[GGA-PBEsol] ZrSi2CGe2 in Imm2, no. 44: volume = 18.5 A^3/atom
[GGA-PBEsol] Pd2Cu2InSn in I4mm, -0.8% biaxial strain in the (110) plane: lowest optical-branch frequency at the BZ center (negative for an imaginary mode) = 75.07 cm⁻¹
[LDA] Co3Ta8Si in P422, no. 89: electronic DOS in a window of about ±0.4 eV centered on the Fermi energy = 0.925 states/eV per atom
[r²SCAN+D3(BJ)] Zn2CdMg2O5 in Imm2, no. 44: computed electronic band gap = 1.51 eV